{"formula": "rhombohedral SrNiH6", "sg": "R-3m, No. 166", "xc": "PBEsol", "remark": "without LO-TO splitting", "highest optical phonon frequency at Γ [cm^-1]": 1991}
{"formula": "orthorhombic BaAu2SnSe4", "sg": "I222, No. 23", "xc": "PET-MAD-S 1.6 (machine-learned potential)", "remark": "without LO-TO splitting", "highest optical phonon frequency at Γ [cm^-1]": 224}